First-principles data

YbAu3 in Pmmn, (021) surface by DFT-PBEsol → work function φ 4.00 eV
Hf3CN2 in #71, (105)-oriented surface by DFT-r2SCAN → work function φ 2.31 eV
B2 CoSi, (110)-oriented surface by DFT-r2SCAN → work function φ 4.86 eV [expt.: CoSi (P213): work function = 4.87 eV (polycrystal)]
PdAgO2 in #10, (10-2)-oriented surface by DFT-r2SCAN → work function φ 5.49 eV
ordered Sc4.5Al1.5N in #164, (10-10)-oriented surface by DFT-r2SCAN → work function φ 3.51 eV
NbZr4N4 in #87, (310)-oriented surface by DFT-r2SCAN → work function φ 2.65 eV
Sn3Zr5N in #193, (11-22)-oriented surface by DFT-r2SCAN → work function φ 3.77 eV
La3Ni4P4O2 in I4/mmm, (105) surface, no spin by DFT-PBEsol → work function φ 3.27 eV
Sn4P3 in #166, (0001)-oriented surface by DFT-PBEsol → work function φ 4.53 eV
PdCd3 in I4/mmm, (001) surface by DFT-r2SCAN → work function φ 3.79 eV
Sc3SbS in #15, (33-1)-oriented surface by r2SCAN+rVV10 → work function φ 3.47 eV
Pt2Ta in #63, (001)-oriented surface by DFT-r2SCAN → work function φ 4.96 eV